DFT results

* NiSi2(111) [Fm-3m]/Co(0001) [P63/mmc] interface: r²SCAN+rVV10 work of separation 3.34 J/m², shortest distance across 2.14 Å, contact potential -0.482 eV
* RbO(001) [Immm]/CuGaS2(110) [I-42d], coincidence cell 2: r²SCAN+rVV10 with HSE06 band edges valence offset (film less substrate) 1.12 eV, conduction offset (film less substrate) 2.43 eV
* BaSe(100) [Fm-3m]/Si(111) [Fd-3m], coincidence cell 3: r²SCAN+rVV10 with HSE06 band edges valence offset (film less substrate) -1.69 eV, conduction offset (film less substrate) -0.143 eV
* Au(111) [Fm-3m]/Bi2O2Se(103) [I4/mmm] interface: r²SCAN+rVV10 (remark: this method failed a lab check: work of separation) work of separation 0.961 J/m²
* ScAlN2(010) [Pmc21] [wurtzite (10-10)]/CaO(100) [Fm-3m] interface: r²SCAN+rVV10 work of separation 1.40 J/m², shortest distance across 2.16 Å, interface dipole 0.831 eV
* GaAs/InxAl1−xP (x = 0.3125) (substrate: Al0.75Ga0.25As(001)): HSE06 + SOC electron barrier from the first layer into the second 0.00663 eV, hole barrier from the first layer into the second 0.781 eV, calculated first layer's gap 1.28 eV, calculated second layer's gap 2.07 eV
* Si/Si1−xGex (x = 0.25) (substrate: Ge(110)): HSE06 + SOC electron barrier from the first layer into the second 0.139 eV, hole barrier from the first layer into the second -0.142 eV, calculated first layer's gap 0.845 eV, calculated second layer's gap 0.843 eV [measured: the interface of Si with Si0.75Ge0.25: conduction band offset 0 eV (in size, film, strained, on unstrained Si (y = 0), error 60 meV, in situ x-ray photoemission); the interface of Si0.75Ge0.25 with Si: valence band offset 0.13 eV (Si0.75Ge0.25's edge is the higher)]
* P63/mmc MoS2(0001) on F-43m GaAs(111)A, fit 3: r²SCAN+rVV10 with HSE06 band edges valence offset (film less substrate) -0.735 eV, conduction offset (film less substrate) -0.595 eV